compound; space group; case; method; remark; substitutional energy [eV]
Ta4W3Ir; Pmmm; Zr substituting for Ta (next to 2 Ir and 6 W), 1 in 16; r2SCAN+SOC; doubtful: it includes the strain energy of another functional's geometry; 0.51
BaSrPt; F-43m; platinum-site aluminum, 1 out of 8; MACE-MPA-0 (machine-learned potential); -; 2.03
Ba2InReO6; Fm-3m; indium-site lead, 1 out of 4; r2SCAN; doubtful: it includes the strain energy of another functional's geometry; 2.17
SiGe; R3; Sb substituting for Ge (next to 2 Ge and 2 Si), 1 in 16; r2SCAN; -; 0.61
SrScSb; P4/nmm; scandium-site magnesium, 1 out of 8; HSE06; -; 0.82
α-La2W2O9; -; lanthanum-site cadmium (site 2 of 2), 1 out of 4; HSE06; doubtful: it includes the strain energy of another functional's geometry; 9.45
Zr3SSe5; P3m1; Y substituting for Zr (site 1 of 3), 1 in 12; SevenNet-0+D3(BJ) (machine-learned potential); -; -0.32
Zr2Mo2C3; P-1; carbon-site boron (next to 3 Mo and 3 Zr), 1 out of 15; optPBE-vdW; doubtful: it includes the strain energy of another functional's geometry; 0.39
Hf3Ru4Al; R-3m; hafnium-site tungsten (14-fold site), 1 out of 12; HSE06; -; 1.22
BaSnO3; Imma; barium-site rubidium, 1 out of 6; r2SCAN; doubtful; 5.08
AgCu3Al12; Fmmm; Li substituting for Cu (next to 4 Ag and 8 Al), 1 in 6; LDA; doubtful: it includes the strain energy of another functional's geometry; -0.21
RuZn4; I4/m; Cd substituting for Zn, 1 in 20; MACE-MPA-0 (machine-learned potential); -; 0.53
VCoPtPd; I-4m2; cobalt-site iridium, 1 out of 8; BEEF-vdW; doubtful: it includes the strain energy of another functional's geometry; -0.26
Y2Cr2C3; C2/m; carbon-site boron (3-fold site), 1 out of 12; AM05; doubtful: it includes the strain energy of another functional's geometry; 0.36
Y3Ag3Al8; C2/m; Zn substituting for Al (5-fold site), 1 in 16; HSE06; -; -0.11
TiPt7; C2/m; titanium-site niobium, 1 out of 4; HSE06; -; 0.82
Hf4TiC2N3; Immm; carbon-site sulfur, 1 out of 6; PBEsol; -; 0.64
Zr3Pd4P4; Immm; phosphorus-site selenium (8-fold site), 1 out of 12; PBEsol; -; 0.57
double perovskite Sr2AlTaO6; Fm-3m; aluminum-site chromium, 1 out of 4; HSE06; doubtful: it includes the strain energy of another functional's geometry; 2.03
Sr2Ca6Ir; Fm-3m; iridium-site platinum, 1 out of 4; PBEsol; -; -1.17
Hf3Se; Cmcm; hafnium-site tin (15-fold site), 1 out of 18; r2SCAN; doubtful; 0.97
A15 Nb3Pt; Pm-3n; platinum-site tungsten, 1 out of 8; r2SCAN; -; 1.13
Mg2PdO4; Cmmm; Cu substituting for Pd, 1 in 4; r2SCAN+rVV10; -; 0.63
Ga8Te5S3; P3m1; sulfur-site antimony (site 2 of 3), 1 out of 9; r2SCAN+D3(BJ); -; 1.49
TiS2; I41/amd; Fe substituting for Ti, 1 in 8; HSE06; doubtful: it includes the strain energy of another functional's geometry; 4.37
LuAuSi; P-6m2; silicon-site indium, 1 out of 8; PET-OMAD-S (machine-learned potential); -; 0.59
wurtz-kesterite Li2ZnSnSe4; -; selenium-site sulfur (site 2 of 4), 1 out of 16; SevenNet-l3i5 (machine-learned potential); -; -0.16
CaZnO2; Pnma; calcium-site bismuth, 1 out of 8; SevenNet-0 (machine-learned potential); -; 5.15
WNi6Ga; P4/mmm; gallium-site indium, 1 out of 4; r2SCAN; -; 0.93
orthorhombic PtSi; -; silicon-site palladium, 1 out of 16; HSE06; doubtful: it includes the strain energy of another functional's geometry; -0.13
Y3MnAl3Si2; P-62m; Sc substituting for Y, 1 in 9; rVV10; "not the ground state; doubtful: it includes the strain energy of another functional's geometry"; 0.14
B2 FeAl; -; iron-site hafnium, 1 out of 16; PBEsol; -; 1.24